tetragonal Bi2SrZn in I4/mmm / r²SCAN+D4 (remark: doubtful) / D(E) averaged from about 0.4 eV below to about 0.4 eV above EF: 0.178 states/eV per atom
orthorhombic BaHg2 in Imma, zinc dopant on a mercury site, 1 in 16 / HSE06 hybrid DFT / D(E) averaged from about 0.4 eV below to about 0.4 eV above EF: 0.647 states/eV per atom
monoclinic CoMnS4V in Cm / DFT (PBEsol) / D(E) averaged from about 0.4 eV below to about 0.4 eV above EF: 0.574 states/eV per atom / spin polarization near the Fermi level: -10.24 % / Hill-averaged shear modulus GH: 85.88 GPa / isotropic Young's modulus in the Voigt–Reuss–Hill (VRH) scheme: 211.2 GPa / maximum zone-centre phonon frequency ω_max of the modelled cell: 462.4 cm⁻¹ / maximum local spin moment: 1.218 μ_B
tetragonal La5TeZn2 in I4/mcm / TM / D(E) averaged from about 0.4 eV below to about 0.4 eV above EF: 1.181 states/eV per atom
trigonal IrScY in P31m / r2SCAN meta-GGA / D(E) averaged from about 0.4 eV below to about 0.4 eV above EF: 0.981 states/eV per atom
YZnSn in P63/mmc / rev-vdW-DF2 / D(E) averaged from about 0.4 eV below to about 0.4 eV above EF: 0.208 states/eV per atom
trigonal Ag2Au3In4 in P3m1, neutral silver-on-gold antisite (next to 1 Ag and 7 In), 36-atom cell / HSE06 hybrid DFT / D(E) averaged from about 0.4 eV below to about 0.4 eV above EF: 0.303 states/eV per atom
hexagonal Pd6Si4Zr in P-6m2, cadmium dopant on a palladium site (11-fold site), 1 in 36 / r2SCAN meta-GGA / D(E) averaged from about 0.4 eV below to about 0.4 eV above EF: 0.370 states/eV per atom
tetragonal AlAu3Ca2Ga4 in P-4m2, neutral calcium vacancy defect, 30-atom cell / HSE06 hybrid DFT / D(E) averaged from about 0.4 eV below to about 0.4 eV above EF: 0.376 states/eV per atom
Ti2N2S in P63/mmc, As substituting for S, 1 in 6 / DFT-LDA / D(E) averaged from about 0.4 eV below to about 0.4 eV above EF: 0.161 states/eV per atom
orthorhombic B4Mn2Ta in Immm / r2SCAN meta-GGA / D(E) averaged from about 0.4 eV below to about 0.4 eV above EF: 0.251 states/eV per atom / spin polarization near the Fermi level: -17.19 % / maximum local spin moment: 2.443 μ_B
trigonal CuIn2NiPd in P3m1, neutral interstitial palladium, 30-atom cell / HSE06 hybrid DFT / D(E) averaged from about 0.4 eV below to about 0.4 eV above EF: 0.316 states/eV per atom
Ti5IrGa2 in I4/mmm, neutral Ga vacancy, 32-atom cell / HSE06 hybrid DFT / D(E) averaged from about 0.4 eV below to about 0.4 eV above EF: 0.547 states/eV per atom
Sc4Rh2PdZn in R-3m, neutral Rh-on-Pd antisite, 32-atom cell / DFT (PBEsol) / D(E) averaged from about 0.4 eV below to about 0.4 eV above EF: 0.583 states/eV per atom
trigonal AgAuIn3PtY3 in P3, neutral interstitial platinum, 27-atom cell / DFT (PBEsol) / D(E) averaged from about 0.4 eV below to about 0.4 eV above EF: 0.420 states/eV per atom
1T-HfTe2 in P-3m1, germanium dopant on a tellurium site, 1 in 18 / DFT-LDA (remark: doubtful) / D(E) averaged from about 0.4 eV below to about 0.4 eV above EF: 0.323 states/eV per atom